Computed values

According to r2SCAN ΔSCF on r2SCAN+rVV10 geometries, a Cl atom (bonded to Al, and to Hf of the surface; one of 2 alike) of intact adsorbed AlCl3 on bare monoclinic HfO2(-111) (coverage 0.76 per nm²) (remark: its lab check passed, but had no case like this) has a Cl 2p3/2 BE (vs. E_vac of the adsorbate-free surface, one-point calibration to experiment) of 204.55 eV.